Calculations on an O atom (bonded to 3 In and 1 Zn at 2.10 to 2.28 Å) in In-Zn-O in the amorphous phase (In:Zn at. ratio 5:1) (non-defective cell, melt-quench realization 7) with r²SCAN with semicore states (remark: such values missed their lab check; a learned potential made the glass) yield a quadrupole coupling C_Q of ¹⁷O of 1.37 MHz.
Calculations on an O atom (bonded to 2 In and 1 Ga; 3.62 Å from the defect) at an O vacancy (charge +2; the missing O was bonded to 2 In and 2 Ga; nearest metals Ga at 2.2 Å, Ga at 2.3 Å, In at 2.3 Å, In at 2.4 Å and Ga at 3.6 Å) in amorphous In-Ga oxide (In:Ga = 3:1) with DFT (r2SCAN) (remark: such values missed their lab check; a learned potential made the glass) yield a quadrupole coupling C_Q of ¹⁷O of 5.07 MHz and a field-gradient asymmetry η of 0.74.
With LAK on r²SCAN geometries, we obtain for an O atom (bonded to 3 In and 1 Ga; 3.81 Å from the defect) at an O vacancy holding two H (charge 0; as two H on metals; the missing O was bonded to 2 In and 1 Ga; nearest metals Ga at 2.0 Å, In at 2.0 Å, In at 2.2 Å, Ga at 3.2 Å and Ga at 3.4 Å) in amorphous In-Ga-Zn oxide (In:Ga:Zn = 3:2:1) (remark: such values missed their lab check; a learned potential made the glass) a quadrupole coupling C_Q of ¹⁷O of -1.97 MHz.
With HSE06 on r²SCAN geometries, we obtain for an O atom (bonded to 1 In and 3 Zn; to 2 In and 2 Zn without the defect; 1.75 Å from the defect) at interstitial H (charge -1; as a hydroxyl; nearest metals Zn at 2.4 Å, Zn at 2.4 Å, In at 2.6 Å, In at 2.7 Å and Zn at 2.7 Å) in amorphous In-Zn oxide (In:Zn = 1:2) (remark: such values missed their lab check; a learned potential made the glass; it may ionize in a larger cell; metals trap two of the electrons, and in HSE06 such forms are almost never as stable as charge +1; includes a lasting rearrangement of the glass) a quadrupole coupling C_Q of ¹⁷O of 1.24 MHz.
With DFT (r2SCAN), we obtain for an O atom (bonded to 2 In and 2 Zn; 2.58 Å from the defect) at an O vacancy with one H 2.6 Å away (charge -1; as H on metal; the missing O was bonded to 1 In, 1 Ga and 2 Zn; the metals nearest to the vacant site are Ga at 1.6 Å, In at 1.7 Å, Zn at 2.2 Å, Zn at 2.3 Å and Zn at 3.6 Å) in amorphous In-Ga-Zn oxide (In:Ga:Zn = 2:1:1) (remark: such values missed their lab check; a learned potential made the glass; metals trap two of the electrons, and in HSE06 such forms are almost never as stable as charge +1) a quadrupole coupling C_Q of ¹⁷O of -2.47 MHz and a field-gradient asymmetry η of 0.47.
Calculations on an O atom (bonded to 3 In and 1 Zn; 3.14 Å from the defect) at an O vacancy holding one H (charge +1; as H on metal; the missing O was bonded to 2 In and 2 Zn; nearest metals Zn at 2.0 Å, In at 2.1 Å, In at 2.1 Å, Ga at 3.7 Å and Ga at 3.7 Å) in amorphous mixed oxide of indium, gallium and zinc in the atomic proportions 5:1:6 with LAK on r²SCAN geometries (remark: such values missed their lab check; a learned potential made the glass; includes a lasting rearrangement of the glass) yield a quadrupole coupling C_Q of ¹⁷O of 1.46 MHz.
Calculations on an O atom (bonded to 1 Ga and 2 Zn at 1.78 to 1.97 Å) in Ga-Zn-O in the amorphous phase (Ga:Zn at. ratio 5:1) (non-defective cell, melt-quench realization 6) with LAK on r²SCAN geometries (remark: such values missed their lab check; a learned potential made the glass) yield a quadrupole coupling C_Q of ¹⁷O of 4.71 MHz.
With HSE06 on r²SCAN geometries, we obtain for an O atom (bonded to 3 In and 1 Ga; 3.15 Å from the defect) at an O vacancy with one H 3.4 Å away (charge -1; as H on metal; the missing O was bonded to 3 In and 1 Ga; the metals nearest to the vacant site are In at 1.5 Å, In at 2.0 Å, Ga at 2.2 Å, In at 3.3 Å and Ga at 3.6 Å) in In-Ga-O in the amorphous phase (In:Ga at. ratio 1:1) (remark: such values missed their lab check; a learned potential made the glass; metals trap two of the electrons, and in HSE06 such forms are almost never as stable as charge +1) a quadrupole coupling C_Q of ¹⁷O of 2.38 MHz.
Calculations on an O atom (bonded to 2 Ga and 1 Zn; 3.13 Å from the defect) at an O vacancy holding one H (charge -1; as H on metal; the missing O was bonded to 2 Ga and 1 Zn; nearest metals Ga at 1.4 Å, Zn at 1.8 Å, Ga at 2.2 Å, Ga at 3.1 Å and Ga at 3.2 Å) in amorphous Ga-Zn oxide (Ga:Zn = 2:1) with LAK on r²SCAN geometries (remark: such values missed their lab check; a learned potential made the glass; metals trap two of the electrons) yield a quadrupole coupling C_Q of ¹⁷O of 3.93 MHz.
With DFT (r2SCAN), we obtain for an O atom (bonded to 1 In, 2 Ga and 1 Zn; 3.78 Å from the defect) at an O vacancy (charge +2; the missing O was bonded to 2 In, 1 Ga and 1 Zn; nearest metals Ga at 2.1 Å, Zn at 2.4 Å, In at 2.4 Å, In at 2.7 Å and Ga at 3.0 Å) in amorphous In-Ga-Zn oxide (In:Ga:Zn = 2:1:2) (remark: such values missed their lab check; a learned potential made the glass; includes a lasting rearrangement of the glass) a quadrupole coupling C_Q of ¹⁷O of -3.24 MHz and a field-gradient asymmetry η of 0.55.
Calculations on an O atom (bonded to 1 In and 3 Zn; 3.04 Å from the defect) at interstitial H (charge +1; as a hydroxyl; nearest metals In at 2.7 Å, In at 2.8 Å, Zn at 2.8 Å, Zn at 2.8 Å and Ga at 3.1 Å) in amorphous In-Ga-Zn oxide (In:Ga:Zn = 2:1:3) with LAK on r²SCAN geometries (remark: such values missed their lab check; a learned potential made the glass; includes a lasting rearrangement of the glass) yield a quadrupole coupling C_Q of ¹⁷O of 3.00 MHz.
Calculations on an O atom (bonded to 3 In; 3.53 Å from the defect) at interstitial H (charge -1; as a hydroxyl; nearest metals In at 2.4 Å, In at 2.7 Å, In at 2.7 Å, In at 3.3 Å and In at 3.4 Å) in amorphous In-Zn oxide (In:Zn = 2:1) with HSE06 on r²SCAN geometries (remark: such values missed their lab check; a learned potential made the glass; it may ionize in a larger cell; metals trap two of the electrons, and in HSE06 such forms are almost never as stable as charge +1) yield a quadrupole coupling C_Q of ¹⁷O of 4.33 MHz.
Calculations on an O atom (bonded to 1 In and 2 Ga; 3.55 Å from the defect) at an O vacancy (charge 0; the missing O was bonded to 1 In and 2 Ga; nearest metals Ga at 1.6 Å, In at 1.7 Å, Ga at 2.2 Å, Zn at 2.9 Å and In at 3.1 Å) in amorphous mixed oxide of indium, gallium and zinc in the atomic proportions 2:3:1 with LAK on r²SCAN geometries (remark: such values missed their lab check; a learned potential made the glass) yield a quadrupole coupling C_Q of ¹⁷O of 5.15 MHz.
Calculations on an O atom (bonded to 2 In and 2 Zn; 3.31 Å from the defect) at an O vacancy (charge +2; the missing O was bonded to 2 Ga and 1 Zn; nearest metals Ga at 1.8 Å, Zn at 1.9 Å, Ga at 2.7 Å, In at 3.1 Å and Zn at 3.1 Å) in amorphous mixed oxide of indium, gallium and zinc in the atomic proportions 1:3:6 with DFT (r2SCAN) (remark: such values missed their lab check; a learned potential made the glass) yield a quadrupole coupling C_Q of ¹⁷O of 3.59 MHz and a field-gradient asymmetry η of 0.20.
With LAK on r²SCAN geometries, we obtain for an O atom (bonded to 3 Ga; 1.69 Å from the defect) at interstitial H (charge -1; as a hydroxyl; nearest metals Ga at 2.4 Å, Ga at 2.5 Å, Ga at 2.7 Å, Ga at 2.7 Å and Ga at 2.8 Å) in amorphous Ga2O3 (remark: such values missed their lab check; a learned potential made the glass; metals trap two of the electrons) a quadrupole coupling C_Q of ¹⁷O of 3.68 MHz.
With r²SCAN with semicore states, we obtain for an O atom (bonded to 3 In and 1 Ga at 1.88 to 2.57 Å) in amorphous mixed oxide of indium, gallium and zinc in the atomic proportions 4:1:1 (non-defective cell, melt-quench realization 5) (remark: such values missed their lab check; a learned potential made the glass) a quadrupole coupling C_Q of ¹⁷O of -3.17 MHz.
Calculations on an O atom (bonded to 2 Ga and 1 Zn; 3.13 Å from the defect) at an O vacancy (charge 0; the missing O was bonded to 2 Ga and 1 Zn; nearest metals Ga at 1.7 Å, Ga at 1.7 Å, Zn at 2.8 Å, Ga at 3.2 Å and Ga at 3.3 Å) in amorphous In-Ga-Zn oxide (In:Ga:Zn = 1:3:2) with DFT (r2SCAN) (remark: such values missed their lab check; a learned potential made the glass) yield a quadrupole coupling C_Q of ¹⁷O of 4.76 MHz and a field-gradient asymmetry η of 0.29.
Calculations on an O atom (bonded to 1 In, 1 Ga and 1 Zn; 2.83 Å from the defect) at an O vacancy holding one H (charge -1; as H on metal; the missing O was bonded to 2 Ga and 1 Zn; nearest metals Ga at 1.5 Å, Ga at 1.5 Å, Zn at 2.0 Å, Zn at 3.8 Å and In at 3.8 Å) in a-InGaZnO4 with DFT (r2SCAN) (remark: such values missed their lab check; a learned potential made the glass; metals trap two of the electrons, and in HSE06 such forms are almost never as stable as charge +1) yield a quadrupole coupling C_Q of ¹⁷O of 4.27 MHz and a field-gradient asymmetry η of 0.59.
With DFT (r2SCAN), we obtain for an O atom (bonded to 2 Ga and 1 Zn; 3.14 Å from the defect) at interstitial H (charge -1; as a hydroxyl; nearest metals Ga at 2.5 Å, In at 2.7 Å, In at 3.0 Å, Ga at 3.1 Å and Zn at 3.1 Å) in amorphous mixed oxide of indium, gallium and zinc in the atomic proportions 1:2:1 (remark: such values missed their lab check; a learned potential made the glass; it may ionize in a larger cell; metals trap two of the electrons, and in HSE06 such forms are almost never as stable as charge +1) a quadrupole coupling C_Q of ¹⁷O of 5.10 MHz and a field-gradient asymmetry η of 0.74.
With HSE06 on r²SCAN geometries, we obtain for an O atom (bonded to 4 In; 3.00 Å from the defect) at an O vacancy holding two H (charge +2; as one H on metal and a hydroxyl; the missing O was bonded to 4 In; nearest metals In at 2.1 Å, In at 2.1 Å, In at 2.4 Å, In at 2.6 Å and In at 3.5 Å) in a-In2O3 (remark: such values missed their lab check; a learned potential made the glass) a quadrupole coupling C_Q of ¹⁷O of 1.18 MHz.
Calculations on an O atom (bonded to 3 In and 1 Zn; 3.94 Å from the defect) at interstitial H (charge -1; as H on metal; nearest metals In at 1.8 Å, In at 2.6 Å, In at 2.9 Å, In at 3.0 Å and In at 3.1 Å) in amorphous mixed oxide of indium, gallium and zinc in the atomic proportions 10:1:1 with HSE06 on r²SCAN geometries (remark: such values missed their lab check; a learned potential made the glass; the structure isn't a minimum in HSE06; usually not the lowest form at this charge) yield a quadrupole coupling C_Q of ¹⁷O of -1.00 MHz.
Calculations on an O atom (of a hydroxyl; neighbours Ga at 1.95 Å (which has 4 O), In at 2.23 Å (6 O); H at 0.982 Å; 0.98 Å from the defect) at an O vacancy holding two H (charge +2; as one H on metal and a hydroxyl; the missing O was bonded to 1 In and 2 Ga; nearest metals Ga at 1.8 Å, Ga at 1.9 Å, In at 2.3 Å, Ga at 3.1 Å and Ga at 3.3 Å) in In-Ga-O in the amorphous phase (In:Ga at. ratio 1:5) with DFT (r2SCAN) (remark: such values missed their lab check; a learned potential made the glass; the sign means little, as η is near 1) yield a quadrupole coupling C_Q of ¹⁷O of 5.59 MHz and a field-gradient asymmetry η of 0.85.
Calculations on an O atom (bonded to 3 Ga; 2.69 Å from the defect) at an O vacancy holding one H (charge -1; as H on metal; the missing O was bonded to 3 Ga; nearest metals Ga at 1.6 Å, In at 2.2 Å, Ga at 2.3 Å, Ga at 2.9 Å and Ga at 3.4 Å) in In-Ga-O in the amorphous phase (In:Ga at. ratio 1:2) with LAK on r²SCAN geometries (remark: such values missed their lab check; a learned potential made the glass; metals trap two of the electrons, and in HSE06 such forms are almost never as stable as charge +1) yield a quadrupole coupling C_Q of ¹⁷O of 4.86 MHz.
With r²SCAN with semicore states, we obtain for an O atom (bonded to 3 Ga at 1.83 to 1.90 Å) in amorphous mixed oxide of indium, gallium and zinc in the atomic proportions 1:4:1 (non-defective cell, melt-quench realization 4) (remark: such values missed their lab check; a learned potential made the glass) a quadrupole coupling C_Q of ¹⁷O of 5.84 MHz.
Calculations on an O atom (bonded to 4 Zn; to 5 Zn without the defect; 3.37 Å from the defect) at interstitial H (charge +1; as a hydroxyl; nearest metals Ga at 2.4 Å, Zn at 2.4 Å, Zn at 2.5 Å, Ga at 2.6 Å and Zn at 2.7 Å) in Ga-Zn-O in the amorphous phase (Ga:Zn at. ratio 1:5) with DFT (r2SCAN) (remark: such values missed their lab check; a learned potential made the glass) yield a quadrupole coupling C_Q of ¹⁷O of -2.43 MHz and a field-gradient asymmetry η of 0.58.
With r²SCAN with semicore states, we obtain for an O atom (bonded to 3 In and 1 Ga at 1.91 to 2.63 Å) in In-Ga-O in the amorphous phase (In:Ga at. ratio 2:1) (non-defective cell, melt-quench realization 8) (remark: such values missed their lab check; a learned potential made the glass) a quadrupole coupling C_Q of ¹⁷O of 3.58 MHz.
Calculations on an O atom (bonded to 3 Ga; 3.95 Å from the defect) at interstitial H (charge +1; as a hydroxyl; nearest metals Zn at 2.4 Å, Zn at 2.4 Å, Zn at 2.6 Å, Ga at 2.7 Å and Zn at 2.7 Å) in Ga-Zn-O in the amorphous phase (Ga:Zn at. ratio 1:1) with HSE06 on r²SCAN geometries (remark: such values missed their lab check; a learned potential made the glass; includes a lasting rearrangement of the glass) yield a quadrupole coupling C_Q of ¹⁷O of 6.57 MHz.
With r²SCAN with semicore states, we obtain for an O atom (bonded to 1 In and 3 Zn at 1.93 to 2.23 Å) in amorphous In-Zn oxide (In:Zn = 1:5) (defect-free, quenched sample 4) (remark: such values missed their lab check; a learned potential made the glass; the sign means little, as η is near 1) a quadrupole coupling C_Q of ¹⁷O of -2.40 MHz.
With DFT (r2SCAN), we obtain for an O atom (bonded to 2 In and 2 Zn; 3.67 Å from the defect) at interstitial H (charge -1; as H on metal; nearest metals Zn at 1.6 Å, Zn at 1.7 Å, In at 3.3 Å, Zn at 3.5 Å and In at 3.6 Å) in amorphous In-Zn oxide (In:Zn = 1:1) (remark: such values missed their lab check; a learned potential made the glass; usually not the lowest form at this charge) a quadrupole coupling C_Q of ¹⁷O of -1.42 MHz and a field-gradient asymmetry η of 0.51.
With LAK on r²SCAN geometries, we obtain for an O atom (bonded to 1 In, 1 Ga and 2 Zn; 2.91 Å from the defect) at an O vacancy (charge +2; the missing O was bonded to 2 In, 1 Ga and 1 Zn; nearest metals In at 2.0 Å, Ga at 2.1 Å, In at 2.6 Å, Zn at 2.8 Å and Zn at 3.2 Å) in amorphous In-Ga-Zn oxide (In:Ga:Zn = 3:1:2) (remark: such values missed their lab check; a learned potential made the glass; includes a lasting rearrangement of the glass) a quadrupole coupling C_Q of ¹⁷O of 3.40 MHz.